First-principles data

PET-OMat-S+D3(BJ) (machine-learned potential) gives a V_Al^{×} center (site 1 of 4) in ordered Sc0.2Al0.8N (Cm) (50-atom cell, from the pure elements) an energy of formation of 9.43 eV.

MS-PBEl gives a V_Al^{×} center (site 4 of 4) in Sc3HfAl8 (Cm) (36-atom cell, from the pure elements) (remark: doubtful: it includes the strain energy of another functional's geometry) an energy of formation of 1.94 eV.

hybrid DFT (HSE06) predicts that a V_Sc^{×} center in YSc2Hf3N6 (C2/m) (36-atom cell, from the pure elements) (remark: doubtful: it includes the strain energy of another functional's geometry) has an energy of formation of 3.44 eV.

hybrid DFT (HSE06) predicts that a V_Ga^{×} center (site 3 of 3) in Ga3Al3AsSb5 (Pm) (24-atom cell, from the pure elements) (remark: doubtful: it includes the strain energy of another functional's geometry) has an energy of formation of 3.02 eV.

PBEsol+D3(BJ) gives a P_i^{×} center in In3Al5PAs7 (Pm) (32-atom cell, from the pure elements) (remark: doubtful: it includes the strain energy of another functional's geometry) an energy of formation of 2.49 eV.

DFT (PBEsol) predicts that a V_F^{×} center (site 1 of 3) in a sheet of In3SeF7 (33-atom cell, from the pure elements) has an energy of formation of 4.40 eV.

SevenNet-0 (machine-learned potential) gives a Ni_Cu^{×} center in CoNi3CuAl5 (P4mm) (40-atom cell, from the pure elements) an energy of formation of -0.76 eV.

PET-OMAD-S (machine-learned potential) gives a C_i^{×} center in In2TaNbN4 (P-6m2) (32-atom cell, from the pure elements) an energy of formation of 4.07 eV.

r2SCAN+D3(BJ)+SOC predicts that a V_Au^{×} center (site 2 of 2) in ordered Zr1.5Ti1.5Au (Pmm2) (32-atom cell, from the pure elements) (remark: doubtful: it includes the strain energy of another functional's geometry) has an energy of formation of 4.66 eV.

MACE-MPA-0 (machine-learned potential) gives a V_Zn^{×} center (site 1 of 2) in Cu2Zn3 (Fdd2) (30-atom cell, Zn-rich) an energy of formation of 0.68 eV.

HSE06+D3(BJ) predicts that a S_Hf^{×} center in HfZrS3Te (P-3m1) (36-atom cell, from the pure elements) (remark: doubtful: it includes the strain energy of another functional's geometry) has an energy of formation of 7.17 eV.

TM predicts that a neutral Sc-on-Bi antisite in Ba4ScBi3O12 (Im-3m) (40-atom cell, from the pure elements) (remark: doubtful: it includes the strain energy of another functional's geometry) has an energy of formation of -6.20 eV.